Crystal; Case; Functional; Remark; Result
the reaction CH3CHC(O)CHC* + O* → CH3CC(O)CHC* + OH* on Ru(0001); -; RPBE//rev-vdW-DF2; not checked against measurements; energy of reaction with all species adsorbed separately 0.75 eV
CH2(ads) → CH(ads) + H(ads) on Al-terminated γ-TiAl(110); -; r2SCAN+rVV10//rev-vdW-DF2; "not checked against measurements; the slab's lower magnetic state isn't used"; energy of reaction with all species adsorbed separately -0.41 eV
2×1-reconstructed Si(001), otherwise H-terminated; reaction Cl* + H* → HCl(g) (recombinative desorption) at the two atoms of one dimer (Si-Cl and Sn-H), 2.36 nm² slab cell; RPBE//r2SCAN+rVV10; not checked against measurements; "energy change of reaction, final state = separated products 1.67 eV; ΔE_rxn (adsorbed products, before desorption) 1.69 eV; desorption energy of the gaseous product -0.02 eV"
Ir(111) whose terrace holds 5.9 Cl atoms per nm²; etch step *IrCl3 + *Cl → IrCl4(g) (the Ir is an adatom, and takes Cl from the terrace), lateral cell area of 1.02 nm²; r2SCAN+rVV10; "not checked against measurements; the open-shell product is less sure"; "reaction energy with the separated products as the final state 4.52 eV; product desorption energy 4.08 eV; desorption energy of the gaseous product relative to its most stable adsorbed state found 4.60 eV"
SiH2OC(CH3)(CHC(CH3)(O))* → SiH2* + acac* on Ni(111); acac: acetylacetonate; optB88-vdW//rev-vdW-DF2; not checked against measurements; energy of reaction with all species adsorbed separately 0.30 eV
loss of one H atom from adsorbed CNH to the Co(0001) surface, leaving CN* and H*; -; RPBE//rev-vdW-DF2; not checked against measurements; energy of reaction with all species adsorbed separately -0.18 eV
reaction Al(N(CH3)2)2(EtCp)* → Al(N(CH3)2)2* + (EtCp)* on Al/Ni-terminated NiAl(110); -; r2SCAN+rVV10//rev-vdW-DF2; this method puts whole depositions too far uphill; energy of reaction with all species adsorbed separately -0.21 eV
H-covered Ge(110) surface, apart from the reacting sites; "reaction SiH3* + H* → SiH2* + H2(g) (elimination from an adsorbed fragment; the group's H leaves with the other site's H) at two bonded surface atoms (Ge-SiH3 and Ge-H), 1.36 nm² slab cell"; rev-vdW-DF2//r2SCAN+rVV10; "not checked against measurements; other bonds change too"; "energy change of reaction, final state = separated products 1.14 eV; ΔE_rxn (adsorbed products, before desorption) 1.09 eV; desorption energy of the gaseous product 0.05 eV"
splitting of CH3NH* into CH3* and NH* on the tetragonal MoSi2(112) surface with silicon as the outermost layer; -; r2SCAN+rVV10//rev-vdW-DF2; not checked against measurements; energy of reaction with all species adsorbed separately -0.92 eV
CH2OH* decomposition to CHOH* + H* over Mo/N-terminated β-Mo2N(001); -; optB88-vdW//rev-vdW-DF2; "not checked against measurements; the program warned about an electronic state"; energy of reaction with all species adsorbed separately 0.18 eV
SiCl3CH3(ads) → CH3(ads) + SiCl3(ads) on CoSi2(111) with Si termination; -; RPBE//rev-vdW-DF2; not checked against measurements; energy of reaction with all species adsorbed separately -0.09 eV
H-covered Si(111) surface, apart from the reacting sites; reaction Cl* + H* → HCl(g) (recombinative desorption) at two neighbouring top atoms (Si-Cl and Si-H), 1.15 nm² slab cell; rev-vdW-DF2//r2SCAN+rVV10; not checked against measurements; "energy change of reaction, final state = separated products 3.17 eV; ΔE_rxn (adsorbed products, before desorption) 2.86 eV; desorption energy of the gaseous product 0.32 eV"
AlN(0001) with three NH2 and one NH3 per four surface Al atoms; reaction N-H* + MoCp2H2 → N-MoH(C5H5)2* + H2 (MoCp2H2 = bis(cyclopentadienyl)dihydridomolybdenum), lateral cell area: 1.00 nm²; r2SCAN+rVV10; "not checked against measurements; other bonds change too; the polar slab has an unscreened field"; ΔE_rxn (separated reactants → separated products) 1.85 eV
a-HfO2 slab with 6.7 surface OH per nm²; "reaction CH3O3S* + H* → MeSO3H at a full inhibitor layer of methanesulfonic acid (bound by MeSO3H + OH* → CH3SO3* + H2O; 4.2 per nm²), lateral cell area: 1.19 nm²"; r2SCAN+rVV10; "this method missed its lab check on layers' densities and losses; one patch of a glass that a learned potential made"; overall reaction energy to the desorbed, non-interacting products 2.39 eV
the reaction N2H4* + Cl* → NH2NH* + HCl* on Mo(110) precovered with 8.9 Cl per nm²; 1.12 nm² cell; optB88-vdW//rev-vdW-DF2; "not checked against measurements; the layer rearranges into a higher form than its reference, and a lower one may exist"; energy of reaction with all species adsorbed separately 0.11 eV
amorphous Si3N4 with 4.3 NH2 and 4.3 NH per nm², carrying the product of N-H* + RuCp2 → N-Ru(C5H5)* + CpH; reaction Ru(C5H5)* + H2 → RuH* + CpH, 1.16 nm² cell; r2SCAN+rVV10; "not checked against measurements; its edge-sharing tetrahedra may be unusually reactive; one patch of a glass that a learned potential made; the reference surface relaxed to a lower form; the slab has a lower form; the surface rearranged as it relaxed"; ΔE_rxn (separated reactants → separated products) 2.93 eV